Computed values

With r2SCAN+rVV10, we obtain for an unsupported (101) thin film of I41/amd anatase TiO₂ with a thickness of 4 metal-atom layers (2×1 cell, with 4 H2O taken up on each face per 39 Å² cell) (remark: not checked against measurements) a mean Bader charge of H2O bound to 1 cation (at the surface) of 0.02 e.